Crystal	Space group	Method	Elastic constant C13 [GPa]	Elastic constant C33 [GPa]	Elastic constant C44 [GPa]	Largest spin moment on one atom [μB]	Poisson's ratio (Hill average)
IrCo10Ni3	P3m1	PBEsol	135.4	448.0	99.63	1.768	0.296